{"compound": "CdHgTe2 (cadmium mercury telluride)", "space_group": "P3m1", "system": "Zn at the Hg position (ZnHg) (site 2 of 2), 1 in every 8 substituted", "method": "PET-OMat-S+D3(BJ) (machine-learned potential)", "substitution energy [eV]": -0.53}
{"compound": "In2Ga4As3Sb3", "space_group": "P31m", "system": "S substituting for As, 1 in 9", "method": "r²SCAN+SOC", "remark": "doubtful: it includes the strain energy of another functional's geometry", "substitution energy [eV]": 0.16}
{"compound": "In3P2Sb", "space_group": "P21", "system": "Ge at the Sb position (GeSb), 1 in every 4 substituted", "method": "GGA-PBEsol", "remark": "doubtful", "substitution energy [eV]": 0.50}
{"compound": "Gd3InO6 (gadolinium indium oxide)", "space_group": "R-3", "system": "Zn at the In position (ZnIn) (site 2 of 2), 1 in every 4 substituted", "method": "PET-OMat-S (machine-learned potential)", "substitution energy [eV]": 1.40}
{"compound": "Y3Zr3TaN8 (yttrium zirconium tantalum nitride)", "space_group": "R-3m", "system": "Nb at the Zr position (NbZr), 1 in every 12 substituted", "method": "PET-OMAD-S (machine-learned potential)", "substitution energy [eV]": 1.51}
{"compound": "Ga2PAs", "space_group": "Pm", "system": "Sn at the P position (SnP) (site 1 of 4), 1 in every 8 substituted", "method": "MS-PBEl", "remark": "doubtful: it includes the strain energy of another functional's geometry", "substitution energy [eV]": 1.85}
{"compound": "ThCdNAs", "space_group": "R-3m", "system": "S substituting for N, 1 in 8", "method": "GGA-PBEsol", "substitution energy [eV]": 0.45}
{"compound": "In3S4 (indium sulfide)", "space_group": "I41/amd", "system": "Sn at the In position (SnIn) (6-fold site), 1 in every 12 substituted", "method": "r²SCAN", "substitution energy [eV]": 0.45}
{"compound": "tetragonal WO3", "space_group": "P4/ncc", "system": "Te at the W position (TeW), 1 in every 8 substituted", "method": "optPBE-vdW", "substitution energy [eV]": 6.33}
{"compound": "chalcopyrite ZnGeP2", "system": "Nb at the Ge position (NbGe), 1 in every 8 substituted", "method": "PET-OMat-S (machine-learned potential)", "substitution energy [eV]": 0.57}
{"compound": "Hf3TaRu4", "space_group": "P4/mmm", "system": "Zr substituting for Hf (site 2 of 2), 1 in 12", "method": "GGA-PBEsol", "substitution energy [eV]": 0.25}
{"compound": "PbCdI4 (lead cadmium iodide)", "space_group": "C2/m", "system": "Bi at the Cd position (BiCd), 1 in every 6 substituted", "method": "PET-OMat-S+D3(BJ) (machine-learned potential)", "substitution energy [eV]": 0.73}
{"compound": "intermetallic CoIn5", "space_group": "I4/mcm", "system": "Cu at the Co position (CuCo), 1 in every 4 substituted", "method": "HSE06", "remark": "doubtful", "substitution energy [eV]": -0.77}
{"compound": "Te4O9", "space_group": "R-3", "system": "Zr at the Te position (ZrTe) (6-fold site), 1 in every 8 substituted", "method": "rVV10", "substitution energy [eV]": -5.08}
{"compound": "TiTa2W5", "space_group": "I4/mmm", "system": "Sc substituting for Ti, 1 in 4", "method": "BEEF-vdW", "substitution energy [eV]": 1.19}
{"compound": "GeBi4Te7", "space_group": "P-3m1", "system": "Ti substituting for Ge, 1 in 4", "method": "r²SCAN+rVV10", "substitution energy [eV]": -1.03}
{"compound": "SiC2N4", "space_group": "Pn-3m", "system": "Rh at the Si position (RhSi), 1 in every 8 substituted", "method": "r²SCAN", "substitution energy [eV]": 8.38}
{"compound": "PbBa2B6O12", "space_group": "R-3", "system": "La at the Ba position (LaBa), 1 in every 4 substituted", "method": "HSE06", "remark": "doubtful: it includes the strain energy of another functional's geometry", "substitution energy [eV]": 0.69}
{"compound": "InGaAs2 (indium gallium arsenide)", "space_group": "Pmm2", "system": "Cd at the In position (CdIn) (site 1 of 2), 1 in every 6 substituted", "method": "PET-MAD-S 1.6 (machine-learned potential)", "substitution energy [eV]": 0.76}
{"compound": "CuCo2Ge2 (copper cobalt germanide)", "space_group": "P2/c", "system": "Ni at the Co position (NiCo) (11-fold site), 1 in every 12 substituted", "method": "r²SCAN", "substitution energy [eV]": -0.27}
{"compound": "YNaP2O7", "space_group": "P21", "system": "Si at the P position (SiP) (site 1 of 2), 1 in every 8 substituted", "method": "r²SCAN", "substitution energy [eV]": 1.51}
{"compound": "stannite Cu2HgGeTe4", "space_group": "I-42m", "system": "Zn substituting for Hg, 1 in 4", "method": "rev-vdW-DF2", "remark": "doubtful: it includes the strain energy of another functional's geometry", "substitution energy [eV]": -0.57}
{"compound": "MgCdZnSe3 (magnesium cadmium zinc selenide)", "space_group": "P3m1", "system": "P at the Se position (PSe) (next to 1 Cd and 3 Mg), 1 in every 12 substituted", "method": "LDA", "remark": "doubtful: it includes the strain energy of another functional's geometry", "substitution energy [eV]": 2.55}
{"compound": "1T''-NbTe2", "system": "Au at the Nb position (AuNb) (site 2 of 2), 1 in every 9 substituted", "method": "HSE06", "remark": "doubtful: it includes the strain energy of another functional's geometry", "substitution energy [eV]": 2.33}
{"compound": "PbSe2 (lead selenide)", "space_group": "I4/mcm", "system": "W at the Pb position (WPb), 1 in every 8 substituted", "method": "HSE06", "remark": "doubtful: it includes the strain energy of another functional's geometry", "substitution energy [eV]": 3.79}
{"compound": "davemaoite (CaSiO3)", "space_group": "Pm-3m", "system": "Rh at the Si position (RhSi), 1 in every 8 substituted", "method": "LDA", "substitution energy [eV]": 8.06}
{"compound": "Pt2Se3Te", "space_group": "C2/m", "system": "Cr at the Pt position (CrPt) (next to 5 Se and 1 Te), 1 in every 12 substituted", "method": "r²SCAN", "remark": "doubtful: it includes the strain energy of another functional's geometry", "substitution energy [eV]": -0.80}
{"compound": "ferroelectric NbLiO3", "system": "Ge at the Li position (GeLi), 1 in every 8 substituted", "method": "vdW-DF-cx", "remark": "doubtful: it includes the strain energy of another functional's geometry", "substitution energy [eV]": 3.89}
{"compound": "Pd9CuSn2", "space_group": "P4/mmm", "system": "Ag substituting for Pd (site 1 of 4), 1 in 18", "method": "r²SCAN", "substitution energy [eV]": -0.01}
{"compound": "4H-SnS2", "system": "Zn at the Sn position (ZnSn), 1 in every 8 substituted", "method": "r²SCAN", "remark": "doubtful: it includes the strain energy of another functional's geometry", "substitution energy [eV]": 2.24}
{"compound": "Ti8C5 (titanium carbide)", "space_group": "R-3m", "system": "Mn at the Ti position (MnTi) (3-fold site), 1 in every 16 substituted", "method": "r²SCAN", "substitution energy [eV]": 1.19}
{"compound": "Rb3FeO3 (rubidium iron oxide)", "space_group": "C2/m", "system": "In at the Fe position (InFe), 1 in every 4 substituted", "method": "MS0", "remark": "doubtful: it includes the strain energy of another functional's geometry", "substitution energy [eV]": 0.39}